DFT results

sinoite (disilicon dinitride oxide), +1.2% biaxial strain parallel to (010) by HSE06@PBE -> calculated direct band gap 6.287 eV
Li4Cl3Br in C2/m, -1.2% biaxial strain in the (010) plane by DFT-PBE (remark: doubtful) -> orientationally averaged effective hole mass (harmonic average) 1.152 mₑ